compound  symmetry  case  functional  remark  result
Y2IrAlH12  R3m  -  r2SCANh  -  computed band gap 3.67 eV
CuAu3H  P4/nmm  -  DFT-r2SCAN  -  formation energy 0.09 eV per atom
Al6Si6B7N7Se6  P3  -  DFT-HSE06  -  computed band gap 2.01 eV
Os3PtCu  P-3m1  -  DFT-r2SCAN  with spin-orbit coupling  energy above competing phases 43 meV/atom
CuMg2AlSe4  I-42m  -  a model fitted to full electron-phonon transport (PBEsol, on bands fitted to HSE06's)  -  best power factor with electrons, as a mean over directions, by a model fitted to full matrix elements 5.2 μW/(cm K²)
CuPtF6  P-1  -  r2SCAN+U  -  formation energy -1.68 eV per atom
Cs8KYZr3Sb4As4  C2  -  DFT-HSE06  -  computed least direct gap 1.16 eV; computed band gap with spin-orbit coupling 1.14 eV
BAsO3  P212121  -  G0W0 with spin-orbit coupling  -  computed band gap 7.77 eV
Ta4CoSi  P4/mcc  -  DFT-r2SCAN  -  volume 15.8 Å³ per atom
LiAl5S8  P4332  -  DFT-r2SCAN  -  magnetic moment 0.00 μB per atom
TiV4C  I4/mmm  -  DFT-r2SCAN  -  density 5.68 g/cm³; cohesive energy 5.47 eV/atom; states at Fermi level 0.884 per eV per atom
beryllium tungstate  F-43m  -  DFT-r2SCAN  -  volume 19.9 Å³ per atom
La3Cu3BiSb3  C2  -  DFT-r2SCAN  -  volume 24.5 Å³ per atom
ordered BeGe0.5Si0.5N2 (110) surface  I-4  -  DFT-r2SCAN  -  surface energy 2.51 J/m²
elemental mercury  Immm  -  DFT-r2SCAN  -  magnetic moment 0.00 μB per atom
Nb2ON2F  Cmmm  anion: N  DFT-r2SCAN  -  energy of hydrolysis to NH3 -1.30 eV per H₂O
MgBeNF  R-3m  -  rev-vdW-DF2  -  formation energy -2.06 eV per atom
Gd3Ti4SbO14  P21  -  r2SCAN+U  -  shear modulus 81 GPa; Young's modulus 207 GPa
LaMg9Pd2  I41/amd  -  r2SCAN, with independent particles  -  film's extinction coefficient k at 193 nm 1.45; film's refractive index n at 193 nm 0.56
Ca3Ga4O9  Cmm2  -  DFT-r2SCAN  -  density 4.24 g/cm³; energy above competing phases -5 meV/atom; cohesive energy 5.27 eV/atom
Cs6O  I4/mmm  -  DFT-r2SCAN  the magnetic order is undecided  magnetic moment 0.07 μB per atom
CsSnBi  Pnma  -  an optimally tuned hybrid (PBE-based, with a spin-orbit correction)  -  computed excess of the least direct gap over the band gap, by the optimally tuned hybrid 0.11 eV
Tl2Ca2O5  C2/m  -  DFT-HSE06  -  computed band gap 1.74 eV
RbGaSb4  Pnma  -  DFT-HSE06  -  computed least direct gap 0.87 eV